DFT results

hexagonal La2O3 [P-3m1], Si replacing La, Q = 0, S = 1/2, point group ~Cs by r2SCAN on HSE06 geometries (remark: this charge is never the stable one; probably depends on the cell's size) => integrated spin density summed over all La sites 0.56 electrons, integrated spin density summed over all O sites 0.43 electrons, integrated spin density summed over all Si sites 0.00 electrons